Computed values

* rutile TiO2 codoped with 1 Al_Ti and 1 F_O per 8 f.u., lowest-energy configuration found, (001) film under +2% biaxial strain, space group Cm: GGA-PBEsol (remark: not checked against measurements) wavenumber of the lowest-lying optic mode at the Brillouin-zone centre (24-atom cell, no LO–TO splitting) 18 cm-1, frequency of the hardest optical Γ mode in the 24-atom cell with no LO-TO correction 790 cm-1
* fluorinated β-Ga2O3 (010) surface with an F coverage of 11.6 nm⁻², ligand transfer F* + HI → I* + HF, which hands I to a top Ga atom (originally bonded to 3 F and 2 O), cell area 1.37 nm²: rev-vdW-DF2//r²SCAN+rVV10 (remark: r2SCAN+rVV10 missed its lab check on barriers; a higher saddle may lie on the way; the ligand ends on another atom; the saddle covers only a later part of the step; the saddle may be that of another motion; the surface is metastable, as it has a lower form) overall barrier including desorption (largest rise from any state to a later one) 0.62 eV
* corundum (Al2O3), P(Al) defect, charge -1, spin 1/2, about C3 symmetry, nucleus: Al with 6 O at 1.79 to 2.06 Å, 2.96 Å from the atom with the most spin, mean of 3 alike: HSE06 ²⁷Al nuclear quadrupole coupling constant (NQCC) -3.67 MHz, asymmetry parameter of the electric-field-gradient (EFG) tensor 0.70, ∫(ρ↑ − ρ↓) dV over the atom's Voronoi cell 0.001 electrons
* pristine Mo(110) against AlN(0001) whose top-layer Al atoms carry NH2 (75%) or NH3 (25%), initial uptake of MoCl5 after the inhibitor bis(dimethylamino)dimethylsilane (100 Pa; a layer with a one-molecule gap in each cell wherever it stays), precursor partial pressure 10 Pa: transition-state theory on rev-vdW-DF2//r²SCAN+rVV10 (no better than guessing on published processes) (remark: this method missed its lab check on sticking probabilities; first steps on ideal surfaces, not a film's selectivity; this approach missed its lab check on selectivity; uptake on AlN may be too low; uptake on Mo(110) is rough) lg of the substrate-to-substrate uptake rate ratio, Mo(110) divided by AlN, T = 250 °C 4.6, lg of the substrate-to-substrate uptake rate ratio, Mo(110) divided by AlN, T = 400 °C 4.7, lg of the substrate-to-substrate uptake rate ratio, Mo(110) divided by AlN, T = 550 °C 4.7
* gaseous WH2⁺, sextet, rearranged, cation of: tungsten dihydride: ωB97X-D3(BJ) zero-point energy 0.374 eV
* Co (Fm-3m, cubic), complex of two manganese atoms replacing two cobalt atoms, 108-site supercell, 4.98 Å apart, on lattice sites 4.97 Å apart, sharing 1 host neighbour, parallel moments: r²SCAN (remark: this method missed its lab check on indium's pairs in Cu and Ag; r2SCAN overstates cobalt's moment) E_bind (> 0 attractive, < 0 repulsive) 0.000 eV
* Sc/Nb co-doped tetragonal ZrO2 (P42/nmc) with 12.5% Sc and 12.5% Nb on the cation sites, zero pressure, one Zr24Sc4Nb4O64 SQS: r²SCAN+rVV10 (remark: not checked against measurements) shortest lattice parameter of the pseudocubic cell 5.060 Å, second-longest pseudocubic lattice parameter 5.073 Å, largest of the three pseudocubic cell lengths 5.186 Å
* the gas-phase reaction MoOCl4 + SiCl(OSiH3)3 → Mo(OSi(OSiH3)3)Cl5, second reactant: a molecular model of a chloride; surface modeled: silica: ωB97X-D3(BJ) Si···Cl distance for the cleaved bond in the product 5.44 Å, Mayer bond order between the formerly bonded Si and Cl atoms in the product 0.00, length of the newly formed Mo–Cl bond in the product 2.27 Å, Mayer bond order of the new Mo-Cl bond in the product 1.20, length of the newly formed Si–O bond in the product 1.69 Å, Mayer bond order of the new Si-O bond in the product 0.86
* free-standing 2H-WS2 monolayer with La at the W site: r²SCAN+rVV10 (remark: such values missed their lab check) E(+/0) - E_VBM -0.08 eV, E_CBM - E(+/0) 2.05 eV, defect level ε(+1/0) with respect to the vacuum level -6.03 eV, E(0/-) - E_VBM 0.89 eV, E_CBM - E(0/-) 1.09 eV, defect level ε(0/-1) with respect to the vacuum level -5.07 eV
* MoBr4 (C2/m): r²SCAN+rVV10//rev-vdW-DF2 (remark: open d shells are described poorly without a U; only collinear orders in a small cell were searched) M_tot per f.u. 1 Bohr magnetons, site magnetic moment (max.) 0.90 Bohr magnetons
* the gas-phase dissociative ionization e⁻ + GeClBr3 → GeClBr2⁺ + Br + 2 e⁻: CCSD(T)//ωB97X-D3(BJ) (remark: not checked against measurements) thermochemical threshold Eth(0 K) 11.30 eV
* C2H2* dissociation to 2 CH* on Ir(111) pre-covered with 16.5 Si atoms/nm², A = 1.03 nm²: harmonic transition-state theory on r²SCAN+rVV10//rev-vdW-DF2 (remark: the same calculation in rev-vdW-DF2 missed its lab check on clean surfaces' barriers; the surface itself rearranges; the layer rearranges into a lower form than its reference; the layer has a lower arrangement that the search missed; the layer is metastable) log10 kb (s⁻¹ per site, unit coverages) at 300 °C -15.1
* fluorine-doped In2O3 (Ia-3) with [F_O] = 1.9×10²¹ cm⁻³ (4.17% of that sublattice), periodic dopants in charge state q = 0, undoped lattice parameters from r2SCAN, w/o SOC: TASK on r²SCAN geometries (remark: the same calculation in HSE06 missed its lab check) calculated band gap change of the undoped host at the same electron concentration in a jellium background -0.098 eV, optical band gap widening (undoped host, same electron concentration, jellium background) 1.543 eV, optical effective mass for the same electron doping modelled by a uniform neutralising background instead of dopants 0.458 m_e, intraband plasma frequency of the pure host at equal electron doping with a homogeneous neutralizing background 2.40 eV
* gas-phase reaction SbH2(NiPr2) → SbH2(NHiPr) + propene: transition-state theory on ωB97M-V//PBE0-D3(BJ) (remark: not checked against measurements) log10 of the high-pressure-limit rate constant in s⁻¹ at 200 °C -16.2, log10 of the high-pressure-limit rate constant in s⁻¹ at 300 °C -11.0, log10 of the high-pressure-limit rate constant in s⁻¹ at 400 °C -7.4
* Al adatom on the CsCl-type RhAl(210) surface with Al termination, unreconstructed surface, lowest-energy termination: r²SCAN (remark: this method missed its lab check on pure metals' adatoms; uses lower magnetic states in which it wasn't relaxed) migration energy barrier in the [001] direction 0.23 eV, activation energy for diffusion along [001] (formation + migration), stoichiometric crystal at 300 °C 1.61 eV, hopping barrier across [001] 1.15 eV, diffusion activation energy Q = E_f + Em across [001], stoichiometric crystal at 300 °C 2.54 eV
* amorphous Si3N4 bearing 4.3 fluorine atoms and 4.3 NH groups per square nanometer, reaction SiMe3(NMe2) → SiMe3* + NMe2* (opening one of the surface's Si-N bonds; SiMe3(NMe2) = (dimethylamino)trimethylsilane), supercell area of 1.16 nm²: rev-vdW-DF2//r²SCAN+rVV10 (remark: r2SCAN+rVV10 missed its lab check on barriers; its edge-sharing tetrahedra may be unusually reactive; one patch of a glass that a learned potential made; the saddle covers only part of the step; the slab has a lower form) energy barrier with respect to the adsorbed state 0.97 eV, ΔETS (vs. separated reactants) 0.27 eV
* Si_Sn in free-standing monolayer 1T-SnS2: HSE06 (remark: not checked against measurements) formation energy when neutral (from diamond-structure Si and α-Sn) -0.08 eV
* α-cristobalite SiO2(101) with 4.9 Q3 silanols (single Si-OH) per nm², reaction O-H* + MoOCl4 → O-MoOCl3* + HCl (first ligand exchange), surface supercell of 1.63 nm²: transition-state theory on HSE06-D3(BJ)//r²SCAN+rVV10 (remark: r2SCAN+rVV10 missed its lab check on barriers; the products lie above the transition state) log10 of the rate in s⁻¹ per unoccupied site for gas-phase reactant at 1 Torr crossing the barrier at 400 °C 4.2, log10 of the rate constant in s⁻¹ from the adsorbed state at 100 °C 7.0, log10 of the rate constant in s⁻¹ from the adsorbed state at 200 °C 8.2, log10 of the rate constant in s⁻¹ from the adsorbed state at 300 °C 9.1, log10 of the rate constant in s⁻¹ from the adsorbed state at 400 °C 9.7
* monoclinic HfO2 (P21/c, monoclinic), Ag(i) defect, total magnetic moment 1 μB for q = 0 and 0 μB for q = -1: HISS (remark: one charge is never the lowest (negative U); such values missed their lab check) vertical emission energy for recombination of a conduction band electron with the defect in charge state 0 0.08 eV, E_opt (vertical), electron photoionization to the conduction band from charge -1 2.78 eV
* NiAs-type CuSn (P63/mmc, hexagonal): HSE06 (remark: not checked against measurements) Fermi surface area (both spin channels included) 33.5 Å⁻², ⟨vF⟩ 14.6 ×10⁵ m/s, N(EF) 0.274 states/(eV atom)
* gas-phase oxidative addition Ru(C2H5)Cp(CO) + CH3OH → RuH(C2H5)(CH3O)Cp(CO): ωB97M-V//ωB97X-D3(BJ) (remark: this method missed its lab check on activation energies) enthalpic barrier at 298 K from infinitely separated reactants along the singlet reaction path 94.4 kJ/mol
* Zn solute at the (11-22)[1-100] symmetrical tilt grain boundary in hcp Ru, 1 solute atom per 0.95 nm²: r²SCAN (remark: not checked against measurements; the host has moments that may be an artifact) ΔE_seg,FS from substitutional bulk Ru, minimum-energy site on either fracture surface, negative if bound -1.59 eV
* Cu(111) (clean surface), ordered monolayer of the alkyne C20H38 (R-C≡CH → RCC* + ½ H2, R = octadecyl), Γ = 5.21 molecules nm⁻², 2/cell: rev-vdW-DF2 (remark: this kind of calculation missed its lab check; such changes were mostly too negative) work function change upon coating -1.92 eV
* interstitial O in non-crystalline In-Zn oxide of metal ratio In:Zn = 5:1, at a site where it rests at charge 0 as a peroxide ion, with O bonded to In at 2.19 Å, In at 2.26 Å, In at 2.37 Å, and O bonded to In at 2.18 Å, Zn at 2.20 Å, In at 2.23 Å, Fermi level at the conduction band minimum, against ½O2: r²SCAN (remark: a learned potential made the glass; not checked against measurements, and a related check on crystals missed; one site in one model) energy of formation for charge state 0 0.57 eV, energy of formation for charge state -2 -0.27 eV
* the gas-phase dissociative electron attachment e⁻ + TaO2Cl → TaO2⁻ + Cl: PBE0-D3(BJ)//ωB97X-D3(BJ) (remark: not checked against measurements) thermochemical threshold Eth(0 K) 2.45 eV
* a-InGaZnO4 with 6.9 OH/nm², reaction O-H* + HfCl4 → O-HfCl3* + HCl (first ligand exchange), surface supercell of 1.16 nm²: r²SCAN+rVV10 (remark: this method missed its lab check on barriers; one patch of a glass that a learned potential made) relative energy of the transition state (zero = separated reactants) -1.61 eV, backward barrier from the adsorbed products 0.28 eV
* clean InAs (110), reaction Ga (adatom) + In (top layer) → Ga (top layer) + In (adatom) (an adatom's exchange into the top layer), surface supercell of 1.57 nm²: transition-state theory on r²SCAN+rVV10 (remark: not checked against measurements) log10(k/s⁻¹) at 400 °C 5.7, log10(k/s⁻¹) at 550 °C 6.9, log10(k/s⁻¹) at 700 °C 7.8
* W2C (P-31m, trigonal), Ni(C) defect, lowest-energy inequivalent site, rich limits bounded by the elemental phases or spontaneous vacancy formation, competing compounds not considered: optB86b-vdW on r²SCAN geometries (remark: not checked against measurements) Ni impurity formation energy in the W-rich limit, referenced to bulk Ni 3.36 eV, Ni impurity formation energy in the C-rich limit, referenced to bulk Ni 3.52 eV
* YPtSn (Pnma, orthorhombic), geometry optimized at the r²SCAN level, axis convention b < a < c: r²SCAN (ρ₀λ)_a, constant mean free path 25.7 ×10⁻¹⁶ Ω m², product of bulk resistivity and electron mean free path for current along b, with constant mean free path 12.5 ×10⁻¹⁶ Ω m², product of bulk resistivity and electron mean free path for current along c, with constant mean free path 25.0 ×10⁻¹⁶ Ω m², ρ0λ from the directionally averaged conductivity in the constant-mean-free-path approximation 18.8 ×10⁻¹⁶ Ω m²
* gaseous SnMe3(dmae)⁺, doublet, cation of: (2-dimethylaminoethoxo)trimethyltin: ωB97X-D3(BJ) Hirshfeld charge on Sn 0.61 e, charge per CH3 ligand (Hirshfeld) -0.07 e, Hirshfeld charge on the 2-dimethylaminoethoxo ligand 0.58 e, unpaired spin population on tin from Hirshfeld analysis 0.00, spin population (Hirshfeld) of each Me ligand 0, Hirshfeld spin population on the 2-dimethylaminoethoxo ligand 1
* adsorbate-free Al (111) facet, C atom (bonded to 3 H and C) of intact adsorbed acetic acid, areal coverage of 0.91 per square nanometer: PBEsol ΔSCF on r²SCAN+rVV10 geometries (remark: its lab check passed, but had no case like this) binding energy Eb of the carbon 1s level with respect to the Fermi energy after calibration to one experimental line 285.15 eV
* gas-phase ion-pair formation e⁻ + Mo(MeCp)2 → Mo(MeCp)⁺ + MeCp⁻ + e⁻: PBE0-D3(BJ)//ωB97X-D3(BJ) (remark: not checked against measurements) thermochemical threshold Eth(0 K) 9.39 eV